1. trigonal HfZr2SnSe8 (hafnium zirconium tin selenide) (space group No. 164), Ga substitutional on Sn (GaSn), 1 in every 4 substituted: r2SCAN+rVV10 (remark: doubtful: the moment doesn't fit the electron count, so bands are partly filled on this k-mesh) net spin magnetic moment per cell 0.780 Bohr magnetons, max. atomic spin moment ms 0.090 Bohr magnetons
2. β-Si3N4 (space group P63/m), Mn substituting for Si, 1 in 18: PBEsol net spin magnetic moment per cell 3 Bohr magnetons, max. atomic spin moment ms 2.290 Bohr magnetons
3. monoclinic CrMn2AuN (chromium manganese gold nitride) (space group No. 3), As substitutional on Au (AsAu), 1 in every 6 substituted: HISS net spin magnetic moment per cell 0.465 Bohr magnetons, max. atomic spin moment ms 3.730 Bohr magnetons
4. trigonal Al4AsSb3 (space group No. 156), neutral Sb monovacancy (VSb) (site 2 of 3), 72 atoms/cell: r2SCAN (remark: doubtful: the moment doesn't fit the electron count, so bands are partly filled on this k-mesh) net spin magnetic moment per cell 0.500 Bohr magnetons, max. atomic spin moment ms 0.059 Bohr magnetons
5. BaCo2F6 (space group P-31m), Mn substituting for Co, 1 in 6: SOGGA net spin magnetic moment per cell 20 Bohr magnetons, max. atomic spin moment ms 4.547 Bohr magnetons
6. CaIrO3-type MgGeO3, Mo substitutional on Mg (MoMg), 1 in every 6 substituted: PBEsol (remark: doubtful: the moment doesn't fit the electron count, so bands are partly filled on this k-mesh) net spin magnetic moment per cell 2.375 Bohr magnetons, max. atomic spin moment ms 1.461 Bohr magnetons
7. tetragonal Cs2GeF2Cl4 (space group No. 139), Al substitutional on Ge (AlGe), 1 in every 4 substituted: WC (remark: doubtful) net spin magnetic moment per cell 0.000 Bohr magnetons, max. atomic spin moment ms 0.000 Bohr magnetons
8. SrH2S2 (space group P-3m1), neutral H vacancy, 45-atom cell: PBEsol+SOC net spin magnetic moment per cell 0.997 Bohr magnetons, maximum magnitude of the site-projected orbital moment 0.001 Bohr magnetons
9. Li2MgMnF6 (space group R3), neutral Mn-on-Mg antisite, 40-atom cell: r2SCAN+rVV10 net spin magnetic moment per cell 25 Bohr magnetons, max. atomic spin moment ms 4.383 Bohr magnetons
10. triclinic RbSnSe2S (space group No. 2), P substitutional on Se (PSe) (5-fold site), 1 in every 12 substituted: r2SCAN+D3(BJ) net spin magnetic moment per cell 1 Bohr magnetons, max. atomic spin moment ms 0.351 Bohr magnetons
11. monoclinic ScInN2 (scandium indium nitride) (space group No. 15), neutral native N interstitial (N_i), 32 atoms/cell: PBEsol net spin magnetic moment per cell 1 Bohr magnetons, max. atomic spin moment ms 0.162 Bohr magnetons
12. weberite Sr2Sb2O7, neutral Sb monovacancy (VSb) (site 1 of 2), 44 atoms/cell: PBEsol net spin magnetic moment per cell 5 Bohr magnetons
13. monoclinic Ge3Si3N8 (space group No. 9), neutral Si monovacancy (VSi) (site 1 of 3), 28 atoms/cell: PBEsol+SOC net spin magnetic moment per cell 4 Bohr magnetons, max. atomic spin moment ms 0.629 Bohr magnetons, maximum magnitude of the site-projected orbital moment 0.002 Bohr magnetons
14. LiNbO3-type ZnTiO3 (space group No. 161), Mo substitutional on Zn (MoZn), 1 in every 8 substituted: vdW-DF2 net spin magnetic moment per cell 2 Bohr magnetons
15. geikielite (MgTiO3), Bi substitutional on Ti (BiTi), 1 in every 8 substituted: PBEsol net spin magnetic moment per cell 1 Bohr magnetons, max. atomic spin moment ms 0.156 Bohr magnetons
16. trigonal YScN2 (yttrium scandium nitride) (space group No. 164), C substitutional on N (CN) (next to 6 Y), 1 in every 24 substituted: r2SCAN (remark: doubtful: the moment doesn't fit the electron count, so bands are partly filled on this k-mesh) net spin magnetic moment per cell 0.625 Bohr magnetons, max. atomic spin moment ms 0.372 Bohr magnetons
17. cubic CaF2 (calcium fluoride) (space group No. 225), O substitutional on F (OF), with 6.25% oxygen: PBEsol net spin magnetic moment per cell 1 Bohr magnetons, max. atomic spin moment ms 0.834 Bohr magnetons
18. monoclinic YSc3Al3N7 (yttrium scandium aluminum nitride) (space group No. 8), neutral Al monovacancy (VAl) (site 3 of 3), 42 atoms/cell: r2SCAN (remark: doubtful: the moment doesn't fit the electron count, so bands are partly filled on this k-mesh) net spin magnetic moment per cell 2 Bohr magnetons, max. atomic spin moment ms 0.494 Bohr magnetons
19. BaI2O6 (space group C2/c), N substituting for O (site 3 of 3), 1 in 24: PBEsol net spin magnetic moment per cell 1 Bohr magnetons, max. atomic spin moment ms 0.603 Bohr magnetons
20. InSbO3, Hg substitutional on In (HgIn) in a sheet, 1 in every 6 substituted: WC (remark: doubtful: the moment doesn't fit the electron count, so bands are partly filled on this k-mesh) net spin magnetic moment per cell 0.886 Bohr magnetons, max. atomic spin moment ms 0.070 Bohr magnetons
21. rhombohedral Zn2Ga3AlO8 (zinc gallium aluminum oxide) (space group No. 166), neutral Zn-on-Ga antisite (ZnGa), 28 atoms/cell: r2SCAN net spin magnetic moment per cell 0.999 Bohr magnetons, max. atomic spin moment ms 0.130 Bohr magnetons
22. rhombohedral RbAlSbH (space group No. 160), neutral Sb monovacancy (VSb), 32 atoms/cell: HSE06 (remark: doubtful) net spin magnetic moment per cell 0.500 Bohr magnetons, max. atomic spin moment ms 0.035 Bohr magnetons
23. BaIrSbO6 (space group P312), neutral Sb interstitial, 27-atom cell: PBEsol net spin magnetic moment per cell 1 Bohr magnetons, max. atomic spin moment ms 0.266 Bohr magnetons
24. rhombohedral ZnAlAsSe (space group No. 160), Sb substitutional on Se (SbSe), 1 in every 7 substituted: TASK (remark: doubtful: the moment doesn't fit the electron count, so bands are partly filled on this k-mesh) net spin magnetic moment per cell 0.877 Bohr magnetons, max. atomic spin moment ms 0.158 Bohr magnetons